{"formula": "amorphous InGaZnO4 of low density (5.53 g/cm³)", "case": "O atom (neighbours Zn at 1.95 Å (which has 3 O), Zn at 1.95 Å (4 O), In at 2.08 Å (5 O); 3.38 Å from the defect) at an O vacancy (charge 0; the missing O was bonded to 1 In, 1 Ga and 2 Zn; nearest metals In at 1.9 Å, Zn at 2.0 Å, Zn at 2.2 Å, Ga at 2.3 Å and Zn at 3.6 Å), 1 eV broadening, energy scale calibrated to ZnO's measured peak", "xc": "r2SCAN with half a core hole", "remark": "not checked against measurements; a learned potential made the glass", "O K-edge absorption cross section at the 1st of 2 peaks [Mb]": 1.09, "σ_peak (O K-edge, 2nd of 2 peaks) [Mb]": 0.43}